Simulation summary

| crystal | space group | case | theory | remark | result |
|---|---|---|---|---|---|
| Nb2Ru | - | (001) film, about 10 Å thick, with Ta for the outermost Nb | DFT-LDA | - | work function Φ 4.4 eV |
| Pd3Cu3In2 | Pmmm | Sn substituting for In, 1 in 8 | BEEF-vdW | - | density of states N(E) averaged over approximately E_F ± 0.4 eV 0.361 states/eV per atom |
| Mn5Fe2Ni3 | P4/mmm | (110) surface, 4.0 Å film | GGA-PBEsol | - | net magnetization 2.6 Bohr magnetons per atom |
| LaRuIn(10-10) surface | No. 189 | 6.4-Å-thick slab | vdW-DF-cx | doubtful: it includes the strain energy of another functional's geometry | E_surf 1.4 J m⁻² |
| AgCu5Zn4 | No. 123 | Au substitutional on Ag, 1-in-4 replacement | GGA-PBEsol | doubtful | density of states N(E) averaged over approximately E_F ± 0.4 eV 0.238 states/eV per atom |
| MnIrCoGe | No. 216 | - | r²SCAN | - | a 5.924 Å |
| VIr4Ga3 | C2/m | Cd substituting for Ga (next to 8 Ir and 4 V), 1 in 12 | OFR2 | doubtful: it includes the strain energy of another functional's geometry | ΔE_sub 1.6 eV |
| MnCo2Al(110) surface | No. 225 | 8.0-Å-thick slab | SevenNet-l3i5 (machine-learned potential) | - | E_surf 2.0 J m⁻² |
| Tl3SCl | No. 12 | neutral vacant Cl site, 30-atom host supercell, chemical potentials taken from the elemental phases | DFT-LDA | doubtful: it includes the strain energy of another functional's geometry | formation energy 2.9 eV |
| Ca2AuGa | Fm-3m | (110) surface, 5.1 Å film | HSE | - | work function Φ 3.1 eV |
| Mg2Cd4Se5Te | No. 1 | I substitutional on Se (site 5 of 5), 1-in-20 replacement | HSE | - | ΔE_sub 1.5 eV |
| MgNb2S4 | No. 58 | neutral H in an interstitial position, 28-atom host supercell, chemical potentials taken from the elemental phases | DFT-LDA | doubtful: it includes the strain energy of another functional's geometry | formation energy 0.7 eV |
| ZrSn3S7Se | No. 1 | Bi substitutional on S (site 3 of 7), 1-in-14 replacement | r²SCAN+D3(BJ) | - | theoretical width of the largest electronic gap close to E_F 0.308 eV; theoretical occupied-unoccupied gap 0.000 eV |
| Ir5Pt(010) surface | No. 65 | 11.6-Å-thick slab | MS-B86bl | - | work function Φ 5.5 eV |
| Sc2VNi9 | P4/mmm | W substituting for V, 1 in 4 | HSE | - | density of states N(E) averaged over approximately E_F ± 0.4 eV 0.252 states/eV per atom |
| LaGa2Si2 | P-3m1 | - | PET-OMat-S (machine-learned potential) | - | V/N 22 Å³ per atom |
| Sr3Al2Sn4 | C2/m | In substituting for Al, 1 in 6 | HSE | doubtful: it includes the strain energy of another functional's geometry | ΔE_sub 0.0 eV |
| Ba2Ag4Zn3Ga | No. 115 | neutral vacant Ag site (site 1 of 3), calculated in a cell of 30 atoms | GGA-PBEsol | - | density of states N(E) averaged over approximately E_F ± 0.4 eV 0.546 states/eV per atom |
| ZrMo4 | No. 87 | - | HSEsol | - | theoretical energy gap 0.0 eV |
| SrMgAu2Ga2 | No. 164 | - | GGA-PBEsol | - | density of states N(E) averaged over approximately E_F ± 0.2 eV 0.361 states/eV per atom; shear modulus (VRH average) 31.96 GPa; aggregate Young's modulus Y (VRH) 83.15 GPa; C11 149.2 GPa; C12 73.64 GPa; C13 32.33 GPa |
| CaPdBi | - | slab model of the (110) surface, with a thickness of about 7 Å | GGA-PBEsol | doubtful | density of states N(E) averaged over approximately E_F ± 0.2 eV 0.737 states/eV per atom |
| K2Pd3Te4 | Fmmm | (001) surface, 6.7 Å film | MACE-MPA-0 (machine-learned potential) | - | E_surf 0.1 J m⁻² |
| Sr4SnP | P4/mmm | neutral Sn-on-P antisite, 24-atom cell, from the pure elements | PET-MAD-S 1.6 (machine-learned potential) | - | formation energy 0.7 eV |
| InGa3Se4Te2 | No. 8 | - | r²SCAN+D4 | - | theoretical width of the largest electronic gap close to E_F 0.958 eV; theoretical occupied-unoccupied gap 0.958 eV |
| MgCN2 | P63/mmc | Au substituting for Mg, 1 in 18 | PBEsol+SOC | - | net magnetic moment of the simulation cell (spin only) 0.987 μ_B; largest single-site spin moment (m_max) 0.377 μ_B; maximum absolute site-resolved orbital moment m_orb 0.148 μ_B |
| Cs2FeF4 | I4/mmm | - | MS1 | - | theoretical energy gap 1.7 eV |
| Hf3Co2Ni4Si6 | C2/m | neutral Si vacancy (site 3 of 3), 45-atom cell | GGA-PBEsol | - | density of states N(E) averaged over approximately E_F ± 0.4 eV 0.657 states/eV per atom; net magnetic moment of the simulation cell (spin only) 0.000 μ_B; largest single-site spin moment (m_max) 0.000 μ_B |
| Al3InGa6P10 | No. 1 | - | GFN1-xTB (tight binding) | - | V/N 22 Å³ per atom |
| Ga6Se5S | No. 8 | - | DFT-LDA | doubtful: it includes the strain energy of another functional's geometry | formation energy per atom -0.6 eV per atom |
| Mg2Ag3Cd3 | No. 187 | - | GGA-PBEsol | doubtful | density of states N(E) averaged over approximately E_F ± 0.4 eV 0.280 states/eV per atom |
| AuSb | No. 225 | neutral Sb-on-Au antisite defect, calculated in a cell of 32 atoms | GGA-PBEsol | - | average outward breathing displacement of the defect's nearest neighbours 0.115 Å; largest displacement of a host atom 0.115 Å |
| Y2Pt3Al | P63/mmc | Ge substituting for Al, 25% Ge | GAM | - | density of states N(E) averaged over approximately E_F ± 0.4 eV 0.525 states/eV per atom |